DFT results

Within LAK + Landauer transport, Mo solutes at the coherent Σ3 (112) twin, tilt axis [1-10], in bcc W (substituting for W, 1.36 solute atoms per nm²) (remark: the same calculation in r2SCAN missed its lab check on pure metals' clean boundaries; may not be converged) is found to have a RA_doped − RA_clean of -0.020 fΩ m², a RA of 1.09 fΩ m², a ⟨R⟩, average electron reflection probability of 44.3 % and a Landauer conductance divided by cross-sectional area of 0.4072 ×10¹⁵ S/m².